Task: estimate the DFT (PBEsol) result for In2GeTe (#122) (compare: mixture).
Answer: PBEsol band gap 0.00 eV